First-principles data

HSE predicts that ordered Na0.8Li0.2I [No. 166] has a cell parameter a of 4.509 Å and a c-axis length of 55.63 Å.
r²SCAN predicts that Bi replacing Se (Bi_Se) in rock-salt cadmium(II) selenide (1/16 substitution) has a cell parameter a of 5.730 Å, an average nearest-neighbor distance at the 6-coordinate dopant site of 2.988 Å and a relative variation of the volume per atom of 2.375 %.
GGA-PBEsol gives Cu replacing Fe (Cu_Fe) (next to 4 Al and 10 Fe) in triiron aluminide (Fe3Al) [No. 123] (1/24 substitution) a cell parameter a of 2.923 Å, a c-axis length of 5.400 Å, an average nearest-neighbor distance at the 14-coordinate dopant site of 2.644 Å and a relative variation of the volume per atom of -0.168 %.
GGA-PBEsol predicts that a (001) film of IrPt (approximately 8 Å thick) has a cell parameter a of 3.869 Å, a b of 3.869 Å, a mean nearest-neighbour (NN) spacing of 2.664 Å and a distance between the outermost atomic planes of 5.804 Å.
r²SCAN gives In5AlP3As3 [No. 1] a cell parameter a of 4.186 Å, a b of 6.867 Å and a c-axis length of 11.08 Å.
r²SCAN gives I replacing Se (I_Se) (next to 2 Cd and 2 Mg) in MgCd2SeTe2 [No. 1] (1/6 substitution) a cell parameter a of 4.582 Å, a b of 9.105 Å, a c-axis length of 10.13 Å, an average nearest-neighbor distance at the 4-coordinate dopant site of 3.097 Å and a relative variation of the volume per atom of 2.965 %.
r²SCAN predicts that Pb replacing Pt (Pb_Pt) in Y8Pt3PSe4 [No. 166] (1/6 substitution) has a cell parameter a of 8.118 Å, a c-axis length of 20.82 Å, an average nearest-neighbor distance at the 6-coordinate dopant site of 2.991 Å and a relative variation of the volume per atom of 1.680 %.
GGA-PBEsol predicts that a (101) film of lanthanum oxide bromide (LaOBr) (approximately 14 Å thick) has a cell parameter a of 4.116 Å, a b of 8.421 Å, a mean nearest-neighbour (NN) spacing of 2.603 Å and a distance between the outermost atomic planes of 13.19 Å.
GGA-PBEsol gives ordered LaCd0.5Zn0.5PO [No. 115] a cell parameter a of 4.068 Å, a c-axis length of 8.864 Å, a ρ of 6.221 g/cc, a mean nearest-neighbour (NN) spacing of 2.470 Å and an average bond length from P to its 4 closest atoms of 2.577 Å.
r²SCAN predicts that CaMgGe [No. 129] has a cell parameter a of 4.402 Å and a c-axis length of 7.304 Å.
r²SCAN predicts that Mn replacing Cu (Mn_Cu) in CaCuSn [No. 129] (1/8 substitution) has a cell parameter a of 4.490 Å, a c-axis length of 6.987 Å, an average nearest-neighbor distance at the 4-coordinate dopant site of 2.738 Å and a relative variation of the volume per atom of 1.153 %.
r²SCAN gives Pb replacing Sn (Pb_Sn) in La2YSn [No. 123] (25% Pb doping) a cell parameter a of 4.864 Å, a c-axis length of 5.216 Å, an average nearest-neighbor distance at the 12-coordinate dopant site of 3.554 Å and a relative variation of the volume per atom of 0.467 %.
r²SCAN gives CoCu [No. 166] a cell parameter a of 2.497 Å and a c-axis length of 49.38 Å.
r²SCAN predicts that Sc replacing Ru (Sc_Ru) in K2NiF4-type SRO214 (1/5 substitution) has a cell parameter a of 3.876 Å, a c-axis length of 12.80 Å, an average nearest-neighbor distance at the 6-coordinate dopant site of 2.054 Å and a relative variation of the volume per atom of 1.375 %.
GGA-PBEsol predicts that Co replacing Cu (Co_Cu) (site 1 of 2) in PtNiCu2 [No. 119] (25% Co doping) has a cell parameter a of 3.639 Å, a c-axis length of 7.249 Å, an average nearest-neighbor distance at the 12-coordinate dopant site of 2.568 Å and a relative variation of the volume per atom of -0.802 %.
HSE gives Pb replacing Na (Pb_Na) (site 2 of 2) in ordered Na0.75Li0.25I [No. 65] (1/12 substitution) a cell parameter a of 9.030 Å, a b of 13.19 Å, a c-axis length of 4.490 Å, an average nearest-neighbor distance at the 6-coordinate dopant site of 3.384 Å and a relative variation of the volume per atom of 3.268 %.